single Au adatom at a densely packed step edge of Ag(100) / transition-state theory on RPBE with r²SCAN+rVV10's prefactor (remark: the same calculation in r2SCAN+rVV10 missed its lab check on barriers) / Γ_hop per path for step descent at 25 °C: 24000 s⁻¹ / Γ_hop per path for step descent at 100 °C: 940000 s⁻¹ / Γ_hop per path for step descent at 250 °C: 6.1e+07 s⁻¹ / Γ_hop per path for step descent at 400 °C: 6.1e+08 s⁻¹
a single Sb adatom at a close-packed step of fcc Co(100) / transition-state theory on r²SCAN+rVV10 with RPBE's prefactor (remark: this method missed its lab check on barriers) / Γ_hop per path for step descent at 25 °C: 0.014 s⁻¹ / Γ_hop per path for step descent at 100 °C: 10 s⁻¹ / Γ_hop per path for step descent at 250 °C: 18000 s⁻¹ / Γ_hop per path for step descent at 400 °C: 1.1e+06 s⁻¹
single Sb adatom at a densely packed step edge of Al(100) / transition-state theory on r²SCAN+rVV10 (remark: this method missed its lab check on barriers) / Γ_hop per path for step descent at 25 °C: 0.00022 s⁻¹ / Γ_hop per path for step descent at 100 °C: 0.34 s⁻¹ / Γ_hop per path for step descent at 250 °C: 1400 s⁻¹ / Γ_hop per path for step descent at 400 °C: 150000 s⁻¹
single Ir adatom at an A step (with a square microfacet) of Pt(111) / transition-state theory on PBEsol (remark: the same calculation in r2SCAN+rVV10 missed its lab check on barriers; functionals disagree on its spin) / Γ_hop per path for step descent at 25 °C: 17 s⁻¹ / Γ_hop per path for step descent at 100 °C: 3000 s⁻¹ / Γ_hop per path for step descent at 250 °C: 1.1e+06 s⁻¹ / Γ_hop per path for step descent at 400 °C: 2.8e+07 s⁻¹
a single Co adatom at a B step (with a triangular microfacet) of Ru(0001) / transition-state theory on RPBE with PBEsol's prefactor (remark: the same calculation in r2SCAN+rVV10 missed its lab check on barriers) / Γ_hop per path for step descent at 25 °C: 2500 s⁻¹ / Γ_hop per path for step descent at 100 °C: 160000 s⁻¹ / Γ_hop per path for step descent at 250 °C: 1.9e+07 s⁻¹ / Γ_hop per path for step descent at 400 °C: 2.6e+08 s⁻¹